Computed values

the aqueous cleavage of the In-O bond of In(OH)F(H2O)-OIn(OH)2(H2O) (a cluster model of In2O3) by HCl, 3 further explicit waters, etchant at 1 mol/L, its parts already together, a path on which the metal first binds the new group / PBE0-D3(BJ)/SMD//B3LYP-D4 (remark: this method missed its lab check; includes the metal's uptake of water; the metal may hold too few waters; forms with a further bridge, which can be much lower, were left out) / free energy of the In–Cl bond-forming transition state TS1 relative to the isolated reactants at 25 °C -62.1 kJ/mol / Gibbs energy with respect to the infinitely separated reactants of the intermediate with the bond intact and a new group other than water coordinated to the metal at 25 °C -114.4 kJ/mol / Gibbs energy of the In–O cleavage transition state (TS2) at 25 °C measured from the reactants at infinite separation -82.0 kJ/mol / free energy of the product complex with respect to the isolated reactants at 25 °C -85.9 kJ/mol
Si-Si bond scission by HF(aq) in SiF3-Si(SiH3)2GeH3 (a molecular model of SiGe), with 3 extra explicit water molecules and 1 M etchant, via an associative route / r²SCAN-D4/SMD//B3LYP-D4 (remark: this method missed its lab check; in ωB97M-V/SMD it lies below a neighboring minimum, so is no barrier from that side) / activation free energy ΔG‡ from the isolated reactants to TS1 at 25 °C (H transfer with formation of the Si-F bond) 25.0 kJ/mol
aqueous Si-Br bond hydrolysis in the halogen-etched Si model cluster Si(SiH3)3-Br, +6 explicit H2O, pure H2O, associative / ωB97M-V/SMD//B3LYP-D4 (remark: this method missed its lab check; no saddle was found, so a constrained structure stands in for it) / free energy of the Si–O bond-forming transition state TS1 relative to the isolated reactants at 25 °C 25.6 kJ/mol
the aqueous cleavage of the B-O bond of B(OH)2-OSi(OH)3 (a cluster model of borosilicate glass) by HF, no further explicit waters, etchant at 1 mol/L, associative path / r²SCAN-D4/SMD//B3LYP-D4 (remark: this method missed its lab check; in ωB97M-V/SMD it lies below a neighboring minimum, so is no barrier from that side) / activation free energy ΔG‡ from the isolated reactants to TS1 at 25 °C (H transfer with formation of the B-F bond) 58.7 kJ/mol
water-induced Si–O bond scission of SiH3-OH in aqueous medium, +3 explicit H2O, pure H2O, associative / ωB97M-V/C-PCM//B3LYP-D4 (remark: this method missed its lab check; in ωB97M-V/SMD it lies below a neighboring minimum, so is no barrier from that side) / Gibbs free energy of the first transition state (Si-O bond formation and 2 H transfers) relative to the separated reactants at 25 °C 99.2 kJ/mol / Gibbs free energy of TS2 (Si–O bond cleavage with 2 H transfers) relative to the separated reactants at 25 °C 98.6 kJ/mol
the aqueous oxidation of the Si-Sb bond of Si(OH)3-SbH2 (a cluster model of antimony-doped silicon) by H2O2, 3 further explicit waters, etchant at 1 mol/L, multistep oxidation / PBE0-D3(BJ)/SMD//B3LYP-D4 (remark: this method missed its lab check; in ωB97M-V/SMD it lies below a neighboring minimum, so is no barrier from that side) / activation free energy ΔG‡ from the isolated reactants to TS1 at 25 °C (H transfer with formation of the Si-O bond) 65.6 kJ/mol
hydrolysis of the Si–Ge bond in the SiGe cluster model Si(OH)3-Ge(SiH3)3 by H2O in aqueous solution, +3 explicit H2O, pure H2O, associative / ωB97M-V/SMD//B3LYP-D4 (remark: this method missed its lab check; in ωB97M-V/SMD it lies below a neighboring minimum, so is no barrier from that side) / free energy of the Si–O bond-forming transition state TS1 relative to the isolated reactants at 25 °C 52.7 kJ/mol / ΔG‡ for H transfer via TS3 measured from the separated reactants at 25 °C 30.0 kJ/mol
hydrolytic cleavage of the silicon–carbon bond of the low-k organosilicate model compound Si(OH)3-CH3 by H3O⁺ in aqueous acid, dissociative mechanism, 4 additional explicit waters, etchant concentration 1 mol/L / ωB97M-V/SMD//B3LYP-D4 (remark: this method missed its lab check; a structure keeps a stray imaginary mode; probably too high, as the hydronium must stay beside the bond) / Gibbs energy of the first transition state relative to the separated reactants (Si-C breaks and H transfer, 25 °C) 167.6 kJ/mol
Nb-O bond breaking by HF2⁻(aq) in Nb2O5 modeled as a NbO(OH)2-ONbO(OH)2 cluster, 1 M etchant, 3 more waters treated explicitly, bond from the metal to the incoming group forms first / ωB97M-V/SMD//B3LYP-D4 (remark: this method missed its lab check; in ωB97M-V/SMD it lies below a neighboring minimum, so is no barrier from that side; includes the metal's uptake of water; the metal may hold too few waters; forms with a further bridge, which can be much lower, were left out) / activation free energy ΔG‡ from the isolated reactants to TS1 at 25 °C (H transfer with formation of the Nb-F bond) -29.5 kJ/mol
aqueous cleavage of the Ge-Si bond of GeH-Si at a corner of a ten-atom cage cut from silicon and capped with H, as on a (111) face, with Si elsewhere (a cluster model of SiGe) by OH⁻, 3 extra explicit H2O, [etchant] = 1 M, direct route, no adduct / r²SCAN-D4/SMD//B3LYP-D4 (remark: this method missed its lab check) / relative Gibbs free energy of TS1 (Ge-O bond making, Ge-Si bond breaking, 25 °C, separated reactants = 0) 119.1 kJ/mol
F⁻ attack, with NH4⁺, on the Si-Si bond of Si(OH)F-Si in water, at an edge site of a ten-atom Si cluster capped with H that models a Si(100) surface, 3 additional explicit water molecules, 1 M preassociated etchant, associative pathway / ωB97M-V/SMD//B3LYP-D4 (remark: this method missed its lab check; in ωB97M-V/SMD it lies below a neighboring minimum, so is no barrier from that side) / free energy of the Si–F bond-forming transition state TS1 relative to the isolated reactants at 25 °C 12.8 kJ/mol
Si-Si bond cleavage in SiHF2-SiH3 (a cluster model of silicon) by NH2O⁻ in aqueous solution, with 3 extra explicit water molecules and 1 M etchant, via an associative route / ωB97M-V/SMD//B3LYP-D4 (remark: this method missed its lab check; no saddle was found, so a constrained structure stands in for it) / free energy of the Si–O bond-forming transition state TS1 relative to the isolated reactants at 25 °C 23.3 kJ/mol